Simulation summary

clean RuAl(110), F atom (bonded to B, and to Al of the surface) of intact adsorbed BF3, coverage 1.00 per nm² / r²SCAN on r²SCAN+rVV10 geometries / ground-state partial charge on F from Bader analysis: -0.91 e / Q_Bader of F (final state, incl. core-hole charge): -0.12 e / adsorbate Bader electron gain in the core-hole state (overstates charge transfer): 0.52
in-plane F_Se + V_Se pair in a suspended 2H-WSe2 monolayer / r²SCAN+rVV10 + SOC (remark: the same atoms are lower as another defect; such values missed their lab check) / trap level E_t − E_v (0/1+): 0.38 eV / trap depth E_c − E_t (0/1+): 1.03 eV / defect level ε(+1/0) with respect to the vacuum level: -4.71 eV / trap level E_t − E_v (1−/0): 1.24 eV / trap depth E_c − E_t (1−/0): 0.17 eV / defect level ε(0/-1) with respect to the vacuum level: -3.84 eV
amorphous Al2O3 with 7.2×10¹⁴ OH/cm², reaction O-H* + Si(nPr)Cl3 → O-Si(nPr)Cl2* + HCl (Si(nPr)Cl3 = trichloro(propyl)silane), 1.11 nm² cell / ωB97M-V//r²SCAN+rVV10 (remark: r2SCAN+rVV10 missed its lab check on barriers; includes a surface proton's move; one patch of a glass that a learned potential made; other bonds change too; the slab has a lower form) / activation barrier from the adsorbed state: 0.26 eV
gaseous ZnEt(OSiH3), name: ethyl(siloxo)zinc / ωB97M-V without VV10//ωB97X-D3(BJ) / permanent dipole moment (PDM): 2.58 D
diamond cubic silicon, Cl interstitial defect paired with a Si vacancy (Cl(i)–V(Si)), in its lowest form at each charge / r2SCAN (remark: the spin is unsure) / V_rel (q = 0): 11.9 Å^3 / lowest (most negative or least positive) strain derivative of the formation energy among defect orientations, (001) biaxial tension, q = 0: -93 meV/% / max. slope of formation energy vs. (001) biaxial tensile strain across orientational variants of the defect, charge 0: -86 meV/% / rate of change of the formation energy with uniaxial-stress tensile strain along [110], q = 0, lowest value over orientations: -60 meV/% / strain derivative of the defect formation energy for uniaxial stress along [110] (tensile strain positive), charge state 0, maximum over defect orientations: -27 meV/%
H interstitial defect in the vicinity of the monoclinic HfO2(001)/a-SiO2 interface, 3.4 Å into the amorphous SiO2 from interface 2, bonded to 1 O at charge +1, bonded to 1 Si at charge -1, Fermi level at the VBM of monoclinic HfO2, against H2 molecules / HISS (remark: one site in one model; its depth differs with its charge; not checked against measurements) / ΔE_f, charge state +1: -3.73 eV
gallium antimonide (F-43m), γ-line for a rigid shift of 1/2[1-10] on the (111) plane, in the glide set / r2SCAN (remark: not checked against measurements) / γ_usf with in-plane atomic positions held fixed and relaxation along the plane normal: 2714 mJ/m² / fractional slip displacement at the energy maximum, relaxed only along the plane normal: 0.48 / maximum restoring stress, relaxation along the plane normal only: 25.63 GPa
polar Pca2₁ Hf0.5Zr0.5O2 with cation-site Nb and anion-site N fractions of 12.5% and 6.25% respectively, stress-free, one quasi-random Hf14Zr14Nb4O60N4 cell, single domain, axis 1 the long one and 3 along the polarization as counted from fluorite / LDA (remark: not checked against measurements) / piezoelectric stress constant e33: -1.43 C/m2 / piezoelectric stress constant e31: -1.46 C/m2 / piezoelectric stress constant e32: -1.58 C/m2 / piezoelectric stress constant e15: -0.28 C/m2 / piezoelectric stress constant e24: 0.80 C/m2
vapor-phase conversion of NbI5 and Zn(C2H5)2 into Nb(C2H5)I4 and Zn(C2H5)I by exchange of ligands / PBE0-D3(BJ)//ωB97X-D3(BJ) (remark: not checked against measurements) / ΔH_r(T = 298 K): -68.3 kJ/mol
gas-phase dissociative electron attachment e⁻ + nPrSH → CH2CH2SH⁻ (as loosely held pieces) + CH3, parent molecule: 1-propanethiol / CCSD(T)//ωB97X-D3(BJ) (remark: not checked against measurements) / thermodynamic energy threshold E_thr at 0 K: 1.63 eV
initially bare AlN(10-10), after adsorbing 2.2 HBr per nm², 0.93 nm² cell / HSE06//r²SCAN+rVV10 / vacuum potential energy step change from the unmodified surface, relative to the deep-slab potential: 1.05 eV
Si(001) with an overlayer of Si4O5N2, Si dangling bond (backed by two N and one O) (charge +1; 1.4 Å into the amorphous Si4O5N2 from the interface; nearest its centre are Si at 0.0 Å, O at 1.6 Å and N at 1.7 Å) in a stack / PBEsol on HSE06 geometries (remark: atoms' shifts narrowly missed their lab check; one small model of the interface) / initial-state O 1s core-level shift (CLS) in binding energy due to the defect for a single atom at 3.7 Å from its centre (lower in value of 2 inequivalent sites there): 0.45 eV / change in O 1s binding energy on introducing the defect (initial-state model, single atom, higher in value of 2 kinds of site 3.7 Å from the defect centre): 0.73 eV / change in initial-state O 1s binding energy caused by the defect at one atom 3.8 Å from its centre: 0.29 eV
rock-salt TaC(001) / bcc Mo(110) junction, listed from the bottom up, matched at 5:7 surface cells, strained by up to 0.6%, each crystal's close-packed rows turned from the last one's by 9° / RPBE (remark: the same calculation in r2SCAN missed its lab check; an idealized interface) / work of adhesion between TaC (bottom) and Mo (top): 2.69 J m⁻²
amorphous SiO2 with 4.1×10¹⁴ OH/cm², reaction O-[C8H11O2Si]* + MoCl5 → O-MoCl4* + [C8H11O2Si]Cl at a full inhibitor layer of trimethoxy(phenyl)silane (bound by SiPh(OMe)3 + H* → SiC8H11O2* + CH4O; 2.1 per nm²), less one molecule per cell,, 1.45 nm² cell / r²SCAN+rVV10 (remark: not checked against measurements; one patch of a glass that a learned potential made; the reference layer relaxed to a lower form; the slab has a lower form) / transition-state level, with the zero of energy at the separated reactants: 1.31 eV / activation barrier from the adsorbed state: 2.49 eV / adsorbed-product state energy with respect to the isolated reactants: 0.04 eV / reaction energy from the separated reactants to the separated products: 0.44 eV
clean ruthenium (0001) surface, reaction Hf(OtBu)4 → C16H35HfO4* + H* (by C-H scission; Hf(OtBu)4 = tetrakis(tert-butoxo)hafnium) at a full inhibitor layer of pyridine (bound by pyridine → pyridine*; 2.5 per nm²), 1.57 nm² cell / r²SCAN+rVV10 (remark: the inhibitors move aside, over an unknown barrier) / length of the reacting C–H bond in the transition-state structure: 1.59 Å / length of the reacting H–Ru bond in the transition-state structure: 1.63 Å / length of the reacting C–Ru bond in the transition-state structure: 2.31 Å
gas-phase reaction MoO2I → MoOI + O / a collision-limit estimate on PBE0-D3(BJ) with Lindemann falloff (remark: not checked against measurements) / upper bound on the rate constant as log10(k/s⁻¹), 300 °C, 100 Pa N2: -39.2
amorphous InGaZnO4 of low density (5.53 g/cm³), O atom (bonded to 3 In; 1.82 Å from the defect) at an O vacancy holding two H (charge +2; as one H on metal and a hydroxyl; the missing O was bonded to 3 In and 1 Ga; nearest metals Ga at 1.9 Å, In at 2.3 Å, In at 2.4 Å, In at 2.6 Å and In at 3.5 Å) / LAK on r²SCAN geometries (remark: such values missed their lab check; a learned potential made the glass; includes a lasting rearrangement of the glass; the sign means little, as η is near 1) / nuclear quadrupole coupling constant C_Q of ¹⁷O: 3.48 MHz
sinoite (disilicon dinitride oxide), N on the O site (NO), charge +1, spin 1, about Cs symmetry, nucleus: Si with 1 O at 1.62 Å and 3 N at 1.71 to 1.74 Å, 3.57 Å from the atom with the most spin, mean of 2 alike / HSE06 (remark: HSE06, which gave the structure, may spread the hole too far) / atomic spin population (Voronoi partitioning): 0.000 electrons / spin-up minus spin-down p occupation in the atom's PAW sphere: -0.001 electrons
Ti2AlC (P6_3/mmc), migration of the Co interstitial / HSE06 on r²SCAN geometries (remark: not checked against measurements; a hybrid on so coarse a k-mesh is unreliable in a metal) / migration barrier within the (001) plane: 0.57 eV
CH2CC* on Al-terminated Al3Ta(110) / optB88-vdW//rev-vdW-DF2 (remark: the same calculation in rev-vdW-DF2 missed its lab check) / formation energy ΔE_f with respect to gaseous CH4 and H2: 4.15 eV
amorphous In-Ga-Zn-O (In:Ga:Zn = 2:1:3), Zn atom (bonded to 5 O; 3.11 Å from the defect) at an O vacancy (charge +2; the missing O was bonded to 2 In and 2 Zn; nearest metals Zn at 2.5 Å, Zn at 2.5 Å, In at 2.5 Å, In at 3.0 Å and Zn at 3.1 Å) / r2SCAN (remark: not checked against measurements; a learned potential made the glass; without the cell's charged background, about 0.2 eV higher per unit of positive charge; with the core hole its sign may differ) / initial-state zinc 1s core-electron binding energy minus its mean value in the film without defects: -0.10 eV / Zn 1s BE shift (initial state only, same atom, defective minus pristine): 0.22 eV
substitutional N on the O site in amorphous In-Zn-O (In:Zn = 2:1), at an O site originally bonded to In at 2.09 Å, In at 2.09 Å, In at 2.12 Å / HSE06 (relaxed in HSE06) (remark: a learned potential made the glass; not checked against measurements, and a related check on crystals missed; the RPA puts such levels lower in energy; one site in one model; includes a lasting rearrangement of the glass) / trap depth E_c − E_t (1−/1+): -0.01 eV
gas-phase reaction PtBr4 → PtBr3 + Br / PBE0-D3(BJ) (remark: a ground state's spin is unsure) / initial-state Pt-Br bond length for the ligand that is lost: 2.367 Å / total Wiberg-Mayer bond order to the leaving ligand: 0.71 / k_rel (relaxed force constant) of the bond undergoing dissociation: 225 N/m / Bader charge of the leaving ligand in the reactant: -0.16 e / electronic bond dissociation energy without fragment relaxation: 177 kJ/mol
the reaction Ti(N(CH3)2)2(HCl)(NH2)Cl* → Ti(N(CH3)2)2(NH2)Cl* + HCl* on N/Ti-terminated TiN(100) / harmonic transition-state theory on r²SCAN+rVV10//rev-vdW-DF2 (remark: the same calculation in rev-vdW-DF2 missed its lab check on barriers; freeing the products takes more than this barrier; only an estimate, as no saddle converged; a reactant or product has no intact minimum) / log10 k_fwd (s⁻¹) at 200 °C: 10.4 / log10 k_fwd (s⁻¹) at 300 °C: 10.8 / log10 k_fwd (s⁻¹) at 400 °C: 11.1